Computed values

ωB97M(2)//PBE0-D3(BJ) predicts that the gas-phase reaction Ca(Me-amd)2 → Ca(Me-amd) + Me-amd (Me-amd: N,N'-dimethylacetamidinato) (remark: not checked against measurements) has a ΔH_diss(298 K) of the bond of 417.1 kJ mol⁻¹.